Computed values

| compound | space group | system | theory | remark | DOS near E$_F$ (about ±0.4 eV) [states/eV per atom] |
|---|---|---|---|---|---|
| ScHf$_5$C$_6$ | C2/m, no. 12 | vanadium on the hafnium site (site 1 of 3), 1 in every 20 substituted | r2SCAN | - | 0.199 |
| tau4-FeAl$_3$Si$_2$ | Pbcn, no. 60 | Zn$_\text{Si}$, 1 in every 8 substituted | r2SCAN+rVV10 | doubtful: the average over energy may be far from the value at the Fermi level itself, and can even change the other way | 0.261 |